Calculated properties

At the r2SCAN+SOC level, alpha-gallium germanium telluride (remark: The undoped crystal's own electrons and holes change the coefficient by 10 μV/K or more up to 10¹⁸ per cm³ at 600 K and up to 10¹⁹ at 900 K, and the second set's often at heavier doping and lower temperature too. Those values, of which some even have their sign reversed, hang on the gap, and on giving electrons and holes the same relaxation time. r2SCAN usually makes a gap too narrow. HSE06 gives these bands a gap of 0.80 eV) shows a carrier concentration n = p in the undoped material at 300 K of 6.3e+14 per cm³, a carrier concentration n = p in the undoped material at 600 K of 2.4e+17 per cm³ and a carrier concentration n = p in the undoped material at 900 K of 2.3e+18 per cm³.
According to HSE06 hybrid DFT, HoD3-type thulium trihydride has a carrier concentration n = p in the undoped material at 300 K of 5.6e+17 per cm³, a carrier concentration n = p in the undoped material at 600 K of 4.6e+18 per cm³ and a carrier concentration n = p in the undoped material at 900 K of 1.2e+19 per cm³.
At the HSE06+SOC level, Sc2SiS [R-3m] shows a carrier concentration n = p in the undoped material at 300 K of 1.4e+21 per cm³, a carrier concentration n = p in the undoped material at 600 K of 1.4e+21 per cm³ and a carrier concentration n = p in the undoped material at 900 K of 1.5e+21 per cm³.
At the HSE06+SOC level, Rb2Te5 [C2/m] shows a carrier concentration n = p in the undoped material at 600 K of 3.2e+16 per cm³ and a carrier concentration n = p in the undoped material at 900 K of 8.3e+17 per cm³.
According to HSE06+SOC, Ag2CuAsSe4 [I-4] has a carrier concentration n = p in the undoped material at 300 K of 9.3e+14 per cm³, a carrier concentration n = p in the undoped material at 600 K of 1.9e+17 per cm³ and a carrier concentration n = p in the undoped material at 900 K of 2.2e+18 per cm³.
At the r2SCAN+SOC level, TiCoRuAl [F-43m] (remark: The undoped crystal's own electrons and holes change the coefficient by 10 μV/K or more up to 10¹⁹ per cm³ at 300 K, up to 10²⁰ at 600 K and up to 10²⁰ at 900 K, and the second set's often at heavier doping and lower temperature too. Those values hang on the gap, and on giving electrons and holes the same relaxation time. HSE06 gives these bands a gap of 0.80 eV) shows a carrier concentration n = p in the undoped material at 300 K of 3.3e+18 per cm³, a carrier concentration n = p in the undoped material at 600 K of 3.6e+19 per cm³ and a carrier concentration n = p in the undoped material at 900 K of 1.1e+20 per cm³.
At the r2SCAN+SOC level, CrN2 (chromium dinitride) [P-6m2] (remark: The undoped crystal's own electrons and holes change the coefficient by 10 μV/K or more up to 10¹⁸ per cm³ at 600 K and up to 10¹⁹ at 900 K, and the second set's often at heavier doping and lower temperature too. Those values hang on the gap, and on giving electrons and holes the same relaxation time. r2SCAN usually makes a gap too narrow. HSE06 gives these bands a gap of 0.47 eV) shows a carrier concentration n = p in the undoped material at 300 K of 7.4e+14 per cm³, a carrier concentration n = p in the undoped material at 600 K of 5.2e+17 per cm³ and a carrier concentration n = p in the undoped material at 900 K of 7e+18 per cm³.
According to r2SCAN+SOC, AgBi2CuO2Se2 [P-4m2] (remark: The undoped crystal's own electrons and holes change the coefficient by 10 μV/K or more up to 10¹⁹ per cm³ at 600 K and up to 10²⁰ at 900 K, and the second set's often at heavier doping and lower temperature too. Those values, of which some even have their sign reversed, hang on the gap, and on giving electrons and holes the same relaxation time. r2SCAN usually makes a gap too narrow. HSE06 gives these bands a gap of 0.83 eV) has a carrier concentration n = p in the undoped material at 300 K of 7.4e+15 per cm³, a carrier concentration n = p in the undoped material at 600 K of 1.4e+18 per cm³ and a carrier concentration n = p in the undoped material at 900 K of 1.1e+19 per cm³.
At the HSE06+SOC level, OsSbSe [P21/c] shows a carrier concentration n = p in the undoped material at 900 K of 2.6e+16 per cm³.
At the r2SCAN+SOC level, GeP7 [P21/c] (remark: The undoped crystal's own electrons and holes change the coefficient by 10 μV/K or more up to 10¹⁹ per cm³ at 900 K, and the second set's often at heavier doping and lower temperature too. Those values hang on the gap, and on giving electrons and holes the same relaxation time. r2SCAN usually makes a gap too narrow. HSE06 gives these bands a gap of 1.12 eV) shows a carrier concentration n = p in the undoped material at 600 K of 5.8e+16 per cm³ and a carrier concentration n = p in the undoped material at 900 K of 1.4e+18 per cm³.
According to HSE06+SOC, Ca3Si2P4 [P2_1/c] has a carrier concentration n = p in the undoped material at 900 K of 7.9e+15 per cm³.
At the r2SCAN+SOC level, ZrS2 (zirconium disulfide) [R-3m] (remark: The undoped crystal's own electrons and holes change the coefficient by 10 μV/K or more up to 10¹⁸ per cm³ at 900 K, and the second set's often at heavier doping and lower temperature too. Those values hang on the gap, and on giving electrons and holes the same relaxation time. r2SCAN usually makes a gap too narrow. HSE06 gives these bands a gap of 1.62 eV) shows a carrier concentration n = p in the undoped material at 600 K of 3.6e+15 per cm³ and a carrier concentration n = p in the undoped material at 900 K of 2.5e+17 per cm³.
According to r2SCAN+SOC, YbZnSn [P6_3mc] (remark: The undoped crystal's own electrons and holes change the coefficient by 10 μV/K or more up to 10²¹ per cm³ at 300 K, up to 10²¹ at 600 K and up to 10²¹ at 900 K, and the second set's often at heavier doping and lower temperature too. Those values, of which some even have their sign reversed, hang on the overlap, and on giving electrons and holes the same relaxation time. r2SCAN can close a real gap) has a carrier concentration n = p in the undoped material at 300 K of 1.3e+21 per cm³, a carrier concentration n = p in the undoped material at 600 K of 2e+21 per cm³ and a carrier concentration n = p in the undoped material at 900 K of 2.7e+21 per cm³.
At the HSE06+SOC level, Ba2ZnZrS5 [Cmc21] shows a carrier concentration n = p in the undoped material at 900 K of 2.5e+15 per cm³.
According to r2SCAN+SOC, PbCdO3 [Pnma] (remark: The undoped crystal's own electrons and holes change the coefficient by 10 μV/K or more up to 10¹⁹ per cm³ at 300 K, up to 10²⁰ at 600 K and up to 10²¹ at 900 K, and the second set's often at heavier doping and lower temperature too. Those values, of which some even have their sign reversed, hang on the gap, and on giving electrons and holes the same relaxation time. r2SCAN usually makes a gap too narrow. HSE06 gives these bands a gap of 0.80 eV) has a carrier concentration n = p in the undoped material at 300 K of 6.9e+17 per cm³, a carrier concentration n = p in the undoped material at 600 K of 1e+19 per cm³ and a carrier concentration n = p in the undoped material at 900 K of 3.1e+19 per cm³.
At the HSE06+SOC level, MgCd7O8 [P3m1] shows a carrier concentration n = p in the undoped material at 900 K of 9e+15 per cm³.
At the HSE06+SOC level, Ag2BeSnSe4 [I-42m] shows a carrier concentration n = p in the undoped material at 600 K of 2.8e+16 per cm³ and a carrier concentration n = p in the undoped material at 900 K of 6.1e+17 per cm³.
At the r2SCAN+SOC level, Y2SnTe4 [C2/m] (remark: The undoped crystal's own electrons and holes change the coefficient by 10 μV/K or more up to 10¹⁸ per cm³ at 600 K and up to 10¹⁹ at 900 K, and the second set's often at heavier doping and lower temperature too. Those values, of which some even have their sign reversed, hang on the gap, and on giving electrons and holes the same relaxation time. r2SCAN usually makes a gap too narrow. HSE06 gives these bands a gap of 0.77 eV) shows a carrier concentration n = p in the undoped material at 300 K of 3.6e+14 per cm³, a carrier concentration n = p in the undoped material at 600 K of 2.6e+17 per cm³ and a carrier concentration n = p in the undoped material at 900 K of 3.2e+18 per cm³.
At the r2SCAN+SOC level, Li3N (lithium nitride) [P6/mmm] shows a carrier concentration n = p in the undoped material at 900 K of 1.5e+16 per cm³.
At the r2SCAN+SOC level, LaBiO4 [C2/c] (remark: The undoped crystal's own electrons and holes change the coefficient by 10 μV/K or more up to 10¹⁸ per cm³ at 900 K, and the second set's often at heavier doping and lower temperature too. Those values hang on the gap, and on giving electrons and holes the same relaxation time. r2SCAN usually makes a gap too narrow. HSE06 gives these bands a gap of 2.49 eV) shows a carrier concentration n = p in the undoped material at 900 K of 2.9e+16 per cm³.
According to HSE06+SOC, CdI2-type zirconium ditelluride has a carrier concentration n = p in the undoped material at 300 K of 3.4e+20 per cm³, a carrier concentration n = p in the undoped material at 600 K of 3.7e+20 per cm³ and a carrier concentration n = p in the undoped material at 900 K of 4.3e+20 per cm³.
At the r2SCAN+SOC level, SnWO4 [Pnna] (remark: The undoped crystal's own electrons and holes change the coefficient by 10 μV/K or more up to 10¹⁸ per cm³ at 900 K, and the second set's often at heavier doping and lower temperature too. Those values hang on the gap, and on giving electrons and holes the same relaxation time. r2SCAN usually makes a gap too narrow. HSE06 gives these bands a gap of 2.05 eV) shows a carrier concentration n = p in the undoped material at 900 K of 7.1e+16 per cm³.
At the HSE06+SOC level, Hf2ZrNi4Bi4 [I-42m] shows a carrier concentration n = p in the undoped material at 300 K of 1.4e+14 per cm³, a carrier concentration n = p in the undoped material at 600 K of 2.3e+17 per cm³ and a carrier concentration n = p in the undoped material at 900 K of 3.9e+18 per cm³.
At the r2SCAN+SOC level, 4H-tin diselenide (remark: The undoped crystal's own electrons and holes change the coefficient by 10 μV/K or more up to 10¹⁸ per cm³ at 600 K and up to 10¹⁹ at 900 K, and the second set's often at heavier doping and lower temperature too. Those values, of which some even have their sign reversed, hang on the gap, and on giving electrons and holes the same relaxation time. r2SCAN usually makes a gap too narrow. HSE06 gives these bands a gap of 1.03 eV) shows a carrier concentration n = p in the undoped material at 600 K of 1.9e+17 per cm³ and a carrier concentration n = p in the undoped material at 900 K of 3.5e+18 per cm³.